Simulation summary

| crystal | system | method | remark | result |
|---|---|---|---|---|
| N adsorbed on free-standing monolayer 1T-HfS₂ | - | hybrid DFT (HSE06) | the same atoms are lower as another defect; not checked against measurements | defect formation energy in the neutral charge state, with the chemical potential set by N₂ gas 3.40 eV |
| amorphous In-Zn mixed oxide with a molar In-to-Zn ratio of 1:3 | Zn atom (neighbours O at 1.94, 1.96 and 1.98 Å; nearest metal Zn at 2.93 Å; 1.8 Å from the defect) with the most spin in its sphere at an O vacancy (charge +1; the missing O was bonded to 1 In and 3 Zn; nearest metals Zn at 1.8 Å, Zn at 2.0 Å, Zn at 2.4 Å, In at 2.6 Å and Zn at 3.1 Å) | LAK on r2SCAN geometries | not checked against measurements; a learned potential made the glass; it may ionize in a larger cell; the isotropic part lacks core polarization; this form is never the stable one in HSE06 | a_iso(⁶⁷Zn) 192 MHz; smallest-magnitude ⁶⁷Zn A-tensor principal component 183 MHz; zinc-67 principal hyperfine parameter A of intermediate magnitude 185 MHz; ⁶⁷Zn hyperfine principal value (largest in magnitude) 208 MHz |
| substitutional F on the O site in amorphous In-Ga-O (In:Ga = 1:1) | E_F at the CBM, chemical potentials referenced to ½F₂ and ½O₂ | DD-PBE0 | a learned potential made the glass; not checked against measurements; some sites trap no further electrons | formation energy standard deviation among defect sites, charge +1 0.26 eV |
| reaction P2* → 2 P* on Si-terminated Mo₃Si(110) | - | harmonic transition-state theory on RPBE//rev-vdW-DF2 | - | common logarithm of the rate constant of the back reaction in s⁻¹ per site, at 300 °C and unit coverages 7.7 |
| first intermediate in the aqueous cleavage of the Si-Si bond of Si(SiH3)(PH2)(OH)-SiH3 (a cluster model of silicon with phosphorus) by F⁻ | 3 further explicit waters, etchant at 1 mol/L, associative path; at this point: adduct | ωB97M-V/SMD//B3LYP-D4 | - | WBI of the Si–Si bond to the leaving group 0.92; IAO atomic charge at the Si centre 0.86 e; IAO charge on the leaving Si 0.31 e; Wiberg bond index of the newly formed Si–F bond 0.35 |
| Ag(111) with 3.5 Cl per nm² on its terrace | etch step *AgCl + *Cl → AgCl2(g) (the Ag is an adatom, and takes Cl from the terrace), 1.15 nm² cell | r2SCAN+rVV10 | not checked against measurements; the product is barely a minimum | reverse activation barrier relative to the adsorbed products 0.03 eV |
| loss of one H atom from adsorbed CH₃NHCCH₂ to the Co(0001) surface, leaving CH₂CNHCH₂* and H* | - | rev-vdW-DF2 | not checked against measurements | surface reaction energy ΔE, each adsorbate in its own cell 0.01 eV |
| hydrogen atom adsorbed on the (0001) surface of ruthenium | weakest-bound H at 15.7 atoms/nm² (9/cell), most stable site, others still adsorbed | rev-vdW-DF2 | - | largest shift in a host atom's position caused by all hydrogen atoms in the cell 0.04 Å; lattice distortion energy of the host per cell, induced by all H atoms together 0.12 eV |
| aqueous GeH₂(GeH₃)-H + HF₂⁻ reaction (Ge–H scission in a cluster model of Ge) | reactants plus 3 explicit H2O, etchant conc. 1 M, direct non-adduct route | ωB97M-V/SMD//B3LYP-D4 | this method missed its lab check; the change with temperature is unreliable; ωB97M-V's barriers for Ge and SiGe are far above those from measured etch rates | maximum Gibbs energy rise from the reactants or any minimum to a later transition state at 80 °C 141.2 kJ/mol; common logarithm of the transition-state theory (TST) rate per bond per second in 1 molar etchant at 80 °C -8.0 |
| electron-impact ion-pair formation from gas-phase MnH(CO)₅ producing MnH(CO)₄⁻ and CO⁺ | - | r2SCAN-D4//ωB97X-D3(BJ) | not checked against measurements | thermochemical onset at 0 K 13.36 eV |
| AlCp adsorbed on Al-terminated θ-CuAl2(001) precovered with 10.9 Al per nm² | surface cell area 1.46 nm² | RPBE//rev-vdW-DF2 | the same calculation in rev-vdW-DF2 missed its lab check on clean surfaces | formation energy (against AlCp(g)) -1.08 eV |
| gas-phase reaction P(OH)2 → P(OH) + OH | - | r2SCAN-D4//PBE0-D3(BJ) | not checked against measurements | bond dissociation energy at 298 K (as an enthalpy) 388.9 kJ/mol |
| the reaction RuO4* → RuO3* + O* on Al-terminated RuAl(100) | - | rev-vdW-DF2 | this method missed its lab check; the surface itself rearranges; the barrier may be too low, as DFT didn't follow the whole path | activation energy (E_a) relative to the adsorbed reactant state 0.74 eV |
| SiH2(NHtBu)2 adsorbed on bare Ir(111) | coverage 0.63 × 10¹⁴ cm⁻², molecular state | r2SCAN+rVV10 | at best metastable, as a reacted form is lower in r2SCAN+rVV10 | surface deformation energy 0.01 eV; adsorbate distortion energy 0.05 eV; ΔE_int of the deformed adsorbate and slab -0.99 eV; non-local dispersion part of the adsorption energy -0.76 eV |
| amorphous InGaZnO4 (cooled at 3 K/ps) | O atom (bonded to 1 In, 2 Ga and 1 Zn at 1.84 to 2.43 Å), defect-free, quenched sample 4 | LAK on r2SCAN geometries | such values missed their lab check; a learned potential made the glass | ¹⁷O NMR quadrupolar coupling parameter C_Q 3.33 MHz |
| OH-terminated α-Al₂O₃(0001) with a bridging-OH coverage of 15.3 per nm² | reaction O-H* + RuCp2 → O-Ru(C5H5)* + CpH (first ligand exchange), 1.37 nm² surface cell | r2SCAN+rVV10 | this method missed its lab check on barriers; a lower path may exist | ΔE‡ (from the adsorbed state) 3.49 eV; energy of the transition state above the separated reactants 2.66 eV; E_a,rev (from adsorbed products) 0.14 eV |
| methylated a-SiO₂ representing SiOCH, with surface densities of 2.8 nm⁻² for Si-CH₃ and 1.4 nm⁻² for OH | reaction [C4H11NSi]H* + RuO4 → [C4H11NSi]ORuO2(OH)* at a full inhibitor layer of bis(dimethylamino)dimethylsilane (bound by SiMe2(NMe2)2 + H* → SiC4H12N* + C2H7N; 0.7 per nm²), 1.45 nm² supercell | r2SCAN+rVV10 | not checked against measurements; one patch of a glass that a learned potential made; the slab may have a lower form | saddle-point energy relative to the isolated reactants -0.18 eV; barrier height measured from the adsorbed state 0.38 eV; reaction energy with the products still adsorbed, referenced to the separated reactants -1.50 eV |
| displacement of 2 H₂O from [Hf(OH)₂(H₂O)₆]²⁺(aq) by HF(aq) to form [HfF(OH)(H₂O)₅]²⁺(aq) | - | ωB97M-V/SMD//B3LYP-D4 with 12 explicit outer waters plus a DLPNO-CCSD(T) correction found without them | not checked against measurements, and ωB97M-V/SMD's mean absolute error on binding constants is 1.8 log units | base-10 logarithm of the equilibrium constant at 25 °C 10.5 |
| the gas-phase dissociative ionization e⁻ + ZnCl(OiPr) → Zn(OiPr) + Cl⁺ + 2 e⁻ | - | PBE0-D3(BJ)//ωB97X-D3(BJ) | not checked against measurements | thermochemical onset at 0 K 17.39 eV |
| clean Si(001)-2×1, with one Sb atom just under the site | reaction SiH3CH3(g) → SiH2CH3* + H* (dissociative adsorption) at the two atoms of one dimer (bare Si and bare Si), 2.36 nm² cell | transition-state theory on rev-vdW-DF2//r2SCAN+rVV10 | r2SCAN+rVV10 missed its lab check on barriers | log10 of the surface reaction rate constant in s⁻¹, starting from the adsorbed state, at 800 °C 10.4; log10 of the surface reaction rate constant in s⁻¹, starting from the adsorbed state, at 1000 °C 10.6 |
| two-atom system of uncharged Al and Ga in free space | lowest-energy state found, ratio of the interatomic potential to the unscreened nuclear repulsion | scalar-relativistic r2SCAN | not checked against measurements | φ(r = 0.5 Å) 0.0685; φ(r = 0.6 Å) 0.0484; φ(r = 0.7 Å) 0.0333; φ(r = 0.8 Å) 0.0223; φ(r = 0.9 Å) 0.0153; φ(r = 1 Å) 0.0108 |
| gas-phase reaction Ti(NMe2)(OMe)3 → Ti(OMe)3 + NMe2 | - | PBE0-D3(BJ) | not checked against measurements | bond dissociation energy at 298 K (as an enthalpy) 280.1 kJ/mol; entropy of reaction, ΔS_rxn (T = 298 K, P = 1 bar) 216 J/(mol K) |
| aqueous ionization of [Cu(C₃H₃O₄)(H₂O)₄]⁺ to [Cu(C₃H₂O₄)(H₂O)₃] and H⁺ accompanied by H₂O loss | ligand, in any protonation state: malonate | PBE0-D3(BJ)/SMD//B3LYP-D4 with 12 explicit outer waters | the same calculation in ωB97M-V/SMD missed its lab check; the method's mean absolute error on like measurements is 2.2 log units | pKa (25 °C) -2.3 |
| bare Cu(111) | O atom (bonded to 3 Cu of the surface) of the adsorbed product of the step RuO4 → RuO3* + O*, coverage 1.14 per nm² | r2SCAN+rVV10 | the product may have lower forms | shortest O(adsorbate)–Cu(surface) bond length 1.86 Å; length of the longest bond from oxygen to surface copper 1.87 Å; height above the topmost non-hydrogen atom of the adsorbate-free surface 1.2 Å |